Computed values

Task: estimate the DFT (LDA) result for monoclinic ordered Ga0.25Al0.75N (Pm) (Pm order with 42% unlike pairs) (remark: doubtful: it includes the strain energy of another functional's geometry).
Answer: energy measured from that of the Pm ordering with an unlike-pair fraction of 33% -0.528 meV per atom

Q: What does DFT (LDA) give for monoclinic ordered Cd0.625Hg0.375Te (Pm) (Pm order with 54% unlike pairs)?
A: The energy measured from that of the Pm ordering with an unlike-pair fraction of 33% is 0.864 meV per atom.

Q: What does DFT-PBE give for monoclinic ordered Sc0.625Al0.375N (P2/m) (Pm order with 46% unlike pairs)?
A: The energy measured from that of the Pm ordering with an unlike-pair fraction of 33% is 6.455 meV per atom.